{"formula": "BaZrNbSe5", "sg": "P-1", "xc": "r²SCAN", "crystal density [g/cm³]": 5.09, "energy above the convex hull of competing phases [meV atom⁻¹]": 34}
{"formula": "Nb2TiO5", "sg": "R-3", "xc": "r2SCAN+U", "crystal density [g/cm³]": 5.21, "energy above the convex hull of competing phases [meV atom⁻¹]": 83}